DFT results

HSE06 hybrid DFT run on Mg₂Zn₂S₂SeTe (Pm, monoclinic), 2/2 superlattice finished: calculated band gap = 2.2 eV
PBEsol+D3(BJ) run on GaSe, atomically thin sheet, parallel bilayer, Se-on-Se stacking finished: ionization potential = 5.3 eV
DFT (PBEsol) run on CsAuSeS (Pmc2₁, orthorhombic), 2/2 superlattice finished: hole mass (harmonic mean over directions) = 1.198 m_e
SCAN+rVV10 run on MgPb₂SnS₄ (C2/m, monoclinic) finished: calculated band gap = 0.6 eV
r2SCAN meta-GGA run on Ti₃Pb (Pm-3n, cubic) (remark: doubtful: the cells may be in different spin or electronic states, so their differences needn't come from the stated change) finished: density of states within about 0.4 eV of the Fermi level = 0.792 states/eV per atom
r2SCAN meta-GGA run on RbGaAsH (P6₃mc, hexagonal) finished: volume = 23 Å³ per atom
DFT (PBEsol) run on Cu₂InAlS₂TeSe (P1, triclinic), 1/1 superlattice finished: volume = 22 Å³ per atom
DFT (PBEsol) run on Cs2BaSrSb2 (Pccm), 1 + 1 superlattice finished: mean electron effective mass = 0.24 electron masses
EV93 run on BaCuAs (P6₃/mmc, hexagonal) finished: density of states within about 0.4 eV of the Fermi level = 0.142 states/eV per atom
EV93 run on BeHgSiGeAs₄ (I-4, tetragonal), 3/3 superlattice finished: calculated band gap = 0.8 eV
PET-OMat-S (machine-learned potential) run on Ni₆SnSb (R-3m, rhombohedral), 2/2 superlattice finished: formation energy = -0.2 eV per atom
DFT-LDA run on TiNi₄ (R-3m, rhombohedral) finished: net magnetic moment = 0.2 μB per atom
HSE06 hybrid DFT run on AlGaTeSSe (Cc, monoclinic), 1/1 superlattice finished: mean distance from Al to its 4 nearest neighbours = 2.397 Å, mean distance from Ga to its 4 nearest neighbours = 2.510 Å
mBEEF run on PdSn₄ (Ccce, orthorhombic) finished: density of states within about 0.4 eV of the Fermi level = 0.381 states/eV per atom
r2SCAN+D3(BJ) run on 2H-NbS₂ (P6₃/mmc, hexagonal) finished: volume = 19 Å³ per atom
BEEF-vdW run on Zr₄MnFe₃ (P4/mmm, tetragonal) (remark: doubtful: it includes the strain energy of another functional's geometry) finished: formation energy = -0.2 eV per atom
DFT (PBEsol) run on ScInNb₂O₈ (P2, monoclinic), 1/1 superlattice finished: bulk modulus = 176 GPa
TM run on Pt₄CuAuIn₂ (P4/mmm, tetragonal), 1/1 superlattice finished: density of states within about 0.4 eV of the Fermi level = 0.280 states/eV per atom
r2SCAN meta-GGA run on Cu₂AlGaS₄ (P222₁, orthorhombic), 2/2 superlattice finished: volume = 18 Å³ per atom
SevenNet-l3i5 (machine-learned potential) run on Sc₄ZrTiO₂ (P-3m1, trigonal), 2/2 superlattice (remark: doubtful: it relaxed to a cell whose proportions differ from the given one's by over 8%) finished: shear modulus (Hill average) = 26.39 GPa, Young's modulus (Hill average) = 72.50 GPa, Poisson's ratio (Hill average) = 0.373, longitudinal speed of sound in a polycrystal = 5.421 km/s, transverse speed of sound in a polycrystal = 2.436 km/s, elastic Debye temperature = 322.1 K
r2SCAN-L run on AgAuIn₄ (P4/nbm, tetragonal), 1/1 superlattice finished: calculated band gap = 0.0 eV
r2SCAN meta-GGA run on Zr₂V₃W (R-3m, rhombohedral) finished: density of states within about 0.4 eV of the Fermi level = 1.363 states/eV per atom
DFT (PBEsol) run on CoGe₂ (I4/mcm, tetragonal) finished: formation energy = -0.2 eV per atom
DFT (PBEsol) run on TaSbRh₆ (P4/mmm, tetragonal), 2/2 superlattice finished: formation energy = -0.5 eV per atom